Computed values

crystal  symmetry  case  theory  remark  result  measured
Mg3Ag4Sn  P4/mmm  -  DFT-r2SCAN  -  rigidity modulus 27 GPa; E-modulus 73 GPa  -
HfVSi (111) surface  P4/nmm  -  DFT-r2SCAN  -  surface energy γ 2.41 J/m^2  -
Gd3Bi2O8  Cm  -  r2SCAN+rVV10  -  cell volume per atom 15.4 Å^3/atom  -
NaAu9Zn3  C2/m  -  DFT-r2SCAN  -  heat of formation -0.21 eV per atom  -
Cu4TiTe4  I-42m  (213) surface  DFT-r2SCAN  may be polar  surface energy γ 0.48 J/m^2  -
Th3Cu4P4O2  I4/mmm  -  DFT-r2SCAN  -  cell volume per atom 16.1 Å^3/atom  -
orpiment (As2S3)  -  -  DFT-HSE06  -  calculated direct band gap 2.94 eV  As2S3 (phase not stated): smallest direct gap 2.8 eV (single crystal, absorption)
Ba8ScRh7F40 (010) surface  P-1  -  DFT-r2SCAN  may be polar  surface energy γ 0.61 J/m^2  -